Computed values

α-quartz SiO2 (space group P3221), C on Si's site, charge +1, spin 1/2, about C1 symmetry, nucleus: Si with 4 O at 1.61 to 1.62 Å, 3.49 Å from the atom with the most spin by DD-PBE0 on HSE06 geometries (remark: the isotropic part lacks core polarization) => isotropic hyperfine interaction with the ²⁹Si nucleus 1.56 MHz, axial component b of the ²⁹Si hyperfine tensor (A∥ = a + 2b) -0.42 MHz
beta-Si$_{3}$N$_{4}$, $\mathrm{Fe_{i}}$ defect, charge -2, spin 1, about Cs symmetry, nucleus: Si with 4 N at 1.80 to 1.82 Å and 1 Fe at 2.42 Å, 2.42 Å from the atom with the most spin by DD-PBE0 on HSE06 geometries (remark: the isotropic part lacks core polarization) => isotropic hyperfine interaction with the ²⁹Si nucleus 51.7 MHz, axial component b of the ²⁹Si hyperfine tensor (A∥ = a + 2b) 2.79 MHz
Si-I, $\mathrm{B_{Si}}$-$\mathrm{v_{Si}}$ pair, charge 0, spin 1/2, about Cs symmetry, nucleus: Si with 4 Si at 2.34 to 2.38 Å, 5.94 Å from the atom with the most spin, mean of 2 alike by r²SCAN on HSE06 geometries (remark: the isotropic part lacks core polarization) => isotropic hyperfine interaction with the ²⁹Si nucleus -21.6 MHz, axial component b of the ²⁹Si hyperfine tensor (A∥ = a + 2b) -3.46 MHz
4H-SiC, $\mathrm{C_{i}}$-$\mathrm{N_{i}}$ pair, 4H polytype, charge 0, spin 1/2, about C1 symmetry, nucleus: Si with 4 C at 1.85 to 1.91 Å, 2.44 Å from the atom with the most spin, mean of 2 alike by DD-PBE0 on HSE06 geometries (remark: this charge is never the stable one; the isotropic part lacks core polarization) => isotropic hyperfine interaction with the ²⁹Si nucleus -43.7 MHz, axial component b of the ²⁹Si hyperfine tensor (A∥ = a + 2b) -3.62 MHz
sinoite (Si$_{2}$N$_{2}$O), $\mathrm{Al_{Si}}$-$\mathrm{v_{N}}$ pair, charge +1, spin 1/2, about C1 symmetry, nucleus: Si with 1 O at 1.59 Å and 2 N at 1.69 Å, 3.12 Å from the atom with the most spin by HSE06 (remark: this charge is never the stable one; not fully relaxed; the isotropic part lacks core polarization) => isotropic hyperfine interaction with the ²⁹Si nucleus -141 MHz, axial component b of the ²⁹Si hyperfine tensor (A∥ = a + 2b) -19.6 MHz
zircon-type ZrSiO$_{4}$, $\mathrm{v_{Zr}}$ defect, charge -3, spin 1/2, about Cs symmetry, nucleus: Si with 4 O at 1.60 to 1.69 Å, 1.69 Å from the atom with the most spin by PBEsol on HSE06 geometries (remark: this charge is never the stable one; the state is in doubt; the isotropic part lacks core polarization) => isotropic hyperfine interaction with the ²⁹Si nucleus 26.9 MHz, axial component b of the ²⁹Si hyperfine tensor (A∥ = a + 2b) -0.63 MHz